First-principles data

Task: estimate the HSE06-D3(BJ) on r²SCAN+rVV10 geometries result for one Ar atom on free-standing monolayer 1H-WSe2 with one Se vacancy in the upper face (remark: r2SCAN+rVV10 missed its lab check on the few such cases measured; bonds of the sheet break open; new bonds form within the sheet; partly strain, at r2SCAN+rVV10's lattice constant).
Answer: energy at the translocation transition state relative to the isolated gas species and membrane 8.78 eV and transition-state energy above the upper-side physisorption well for passing through the sheet 8.90 eV

Q: What does BEEF-vdW on rev-vdW-DF2 geometries give for an ordered monolayer of the amine C18H39N (R-NH2 → RNH2*, R = octadecyl) on clean Rh(111) single-crystal surface (4.02 molecules per nm², 1 per cell) (remark: not checked against measurements)?
A: The reaction energy per molecule relative to the uncoated surface and gas-phase molecules (negative = favorable) is -1.78 eV and the work function Φ of the uncoated substrate is 5.35 eV.

Task: estimate the harmonic transition-state theory on r²SCAN+rVV10//rev-vdW-DF2 result for Mo(acac)3* → Mo(CH3C(O)CC(CH3)O)(acac)2* + H* on NH-modified Mo(110) (NH coverage 6.8 nm⁻²) (1.75 nm² cell, acac: acetylacetonate) (remark: the same calculation in rev-vdW-DF2 missed its lab check on clean surfaces' barriers; may be too fast, as any rise to the separated fragments isn't counted).
Answer: decadic logarithm of the forward rate coefficient in s⁻¹ at 200 °C 9.4, decadic logarithm of the forward rate coefficient in s⁻¹ at 300 °C 10.2, decadic logarithm of the forward rate coefficient in s⁻¹ at 400 °C 10.7 and common logarithm of the reaction probability per surface collision from the gas phase at 300 °C, layer blocking not included 0.0

Q: What does PBE0-D3(BJ)/SMD//B3LYP-D4 with no outer waters give for the aqueous conversion of [Hf(C4H4O4)(OH)2(H2O)2] (octahedral, singlet, ligand bound by 2 carboxyl O) to [Hf(C4H5O4)(OH)3(H2O)2] (octahedral, singlet, ligand bound by 1 carboxyl O, protonated at carboxyl O) (balanced by liquid water; ligand, in any protonation state: succinate) (remark: not checked against measurements)?
A: The standard-state Gibbs free energy change (25 °C) is 10.4 kJ mol⁻¹.

Q: What does r²SCAN+rVV10 give for the reaction B(C2H5)3(g) + H* → B(C2H5)2* + C2H6(g) (exchange with a surface group; the molecule's C atom bonds to the surface group's H atom, and the rest of the molecule stays on the surface) at a surface N adatom on 2×2-reconstructed InN(0001) surface with N adatoms and H coverage (1.30 nm² cell)?
A: The Bader partial charge of the reacting nitrogen atom at the transition state is -1.60 e, the Bader partial charge of the reacting hydrogen atom at the transition state is 0.27 e, the Bader partial charge of the reacting boron atom at the transition state is 2.03 e and the Bader partial charge of the reacting carbon atom at the transition state is -0.39 e.

Q: What does HSE06 give for Au on Hf's site in monoclinic HfO2 [P21/c] (charge -3, Au relaxed off the site, like an interstitial beside a vacancy)?
A: The minimum gold–oxygen separation within the combined coordination environment of Au and its starting site is 1.98 Å, the k_stretch(Au–O) for the O closest to Au among those adjacent to it or to its initial site is 16.8 eV/Å², the Au–O distance for the 2nd nearest O atom among the neighbors of Au and of its initial site is 2.00 Å, the spring constant for stretching between gold and the 2nd closest oxygen atom adjacent to it or to its initial position is 15.5 eV/Å², the Au–O distance for the 3rd nearest O atom among the neighbors of Au and of its initial site is 2.60 Å and the stretching constant k(Au–O) for the 3rd nearest O among atoms neighboring Au or its starting site is 0.4 eV/Å².

Q: What does ωB97X-D3(BJ) give for the transition state of the gas-phase oxidative addition MoHCp(CO)2 + CH3OH → MoH2(CH3O)Cp(CO)2 (singlet path)?
A: The r(O–H) for the bond being broken is 1.48 Å, the MBO of the breaking O–H bond is 0.23, the Mo-O distance (forming bond) is 2.16 Å, the Mayer bond order of the incipient Mo···O bond is 0.55, the Mo-H distance (forming bond) is 1.69 Å and the Mayer bond order of the incipient Mo···H bond is 0.56.

Task: estimate the LAK on r²SCAN geometries result for an O atom (bonded to 3 In and 1 Zn at 2.04 to 2.36 Å) in a-InGaZnO (In:Ga:Zn = 4:1:1) (defect-free, quenched sample 6) (remark: such values missed their lab check; a learned potential made the glass).
Answer: ¹⁷O quadrupole coupling constant (C_Q) 3.39 MHz

Q: What does r²SCAN give for an O atom (bonded to 1 In and 2 Ga; 3.38 Å from the defect) at interstitial H (charge +1; as a hydroxyl; nearest metals Zn at 2.3 Å, Zn at 2.4 Å, Ga at 2.4 Å, Ga at 2.5 Å and In at 3.0 Å) in a-InGaZnO (In:Ga:Zn = 2:3:1) (remark: such values missed their lab check; a learned potential made the glass)?
A: The ¹⁷O quadrupole coupling constant (C_Q) is 3.47 MHz and the electric field gradient asymmetry parameter is 0.18.

Task: estimate the HSE06 result for gallium substituting for aluminum paired with a nitrogen self-interstitial in wurtzite aluminum nitride [P6_3mc, hexagonal] (charge +2, spin 1/2, about C1 symmetry, nucleus: Al with 4 N at 1.83 to 1.95 Å, 2.79 Å from the atom with the most spin) (remark: the isotropic part lacks core polarization).
Answer: isotropic hyperfine parameter a for ²⁷Al 45.1 MHz and ²⁷Al anisotropic hyperfine constant b (A∥ = a + 2b) 8.65 MHz

Task: estimate the optB86b-vdW on r²SCAN geometries result for vacancy-mediated silver diffusion in MoP (molybdenum phosphide) [P-6m2, hexagonal] (on Mo's site, paired with a vacancy of Mo) (remark: not checked against measurements; a structure wasn't relaxed in its final electronic state; activation energies built on it missed their lab check).
Answer: Em in the (001) plane 3.92 eV, upper bound on the 3D migration barrier 5.47 eV and highest transition-state energy among the impurity hops, referenced to the ground-state impurity–vacancy complex 0.60 eV

Task: estimate the r²SCAN result for an O atom (bonded to 1 In and 2 Ga; 2.67 Å from the defect) at interstitial H (charge -1; as a hydroxyl; nearest metals In at 2.4 Å, In at 2.5 Å, In at 2.5 Å, In at 2.6 Å and Ga at 3.0 Å) in amorphous indium gallium oxide with an atomic In:Ga ratio of 2:1 (remark: such values missed their lab check; a learned potential made the glass; metals trap two of the electrons, and in HSE06 such forms are almost never as stable as charge +1; includes a lasting rearrangement of the glass).
Answer: ¹⁷O quadrupole coupling constant (C_Q) 5.82 MHz and electric field gradient asymmetry parameter 0.20

Task: estimate the rev-vdW-DF2 result for the band of the antisymmetric Ru-O stretch of O bonded to Hf and three Ru (2 modes per cell) at the reacting site after the step Hf(NMe2)4 → Hf(NMe2)3* + NMe2* on Ru(0001) with 0.25 ML of O in hcp hollows, (2×2) (1.0 nm² cell) (remark: the product may have lower forms).
Answer: mean bond distance of the stretching bonds 2.100 Å

Q: What does r²SCAN on r²SCAN+rVV10 geometries give for a surface N atom (bonded to 4 Si; 1.9 Å below the adsorbate-free surface's top heavy atom) beside intact adsorbed Hf(NMe2)4 on clean β-Si3N4(10-10) surface (coverage 0.76 per nm²) (remark: at best metastable, as a reacted form is lower; a bond of the surface opens)?
A: The ground-state partial charge on N from Bader analysis is -2.29 e and the net Bader charge of the core-ionized nitrogen atom, core-hole charge included is -1.75 e.

Task: estimate the harmonic transition-state theory on r²SCAN+rVV10//rev-vdW-DF2 result for the dissociation of adsorbed Ta(CH3OH)(CH3O)3(NH) to adsorbed Ta(CH3O)3(NH) and CH3OH on N-terminated ε-TaN(10-11) (remark: the same calculation in rev-vdW-DF2 missed its lab check on barriers).
Answer: decadic logarithm of the forward rate coefficient in s⁻¹ at 200 °C 9.2, decadic logarithm of the forward rate coefficient in s⁻¹ at 300 °C 9.9, decadic logarithm of the forward rate coefficient in s⁻¹ at 400 °C 10.4 and 300 °C reverse rate constant per site at unit coverages, log10(k/s⁻¹) 0.9

Task: estimate the r²SCAN molecular dynamics result for the recoil ejection of GeBr2 from the surface of Br-modified Ge(100) (12.5 Br atoms/nm² added to the clean p(2×2) buckled-dimer surface) (kick along the outward normal to the group GeBr2 as a whole, which has 2 Ge-Ge bonds to the surface and whose Ge lies 1.57 Å below the highest atom, 1.28 nm² cell at 0 K, one trajectory after a recoil of 3.29 eV).
Answer: potential energy gain after 410.79 fs 2.37 eV, potential energy gain after 500.79 fs 2.31 eV, potential energy gain after 590.79 fs 2.13 eV and potential energy gain after 686.79 fs 2.25 eV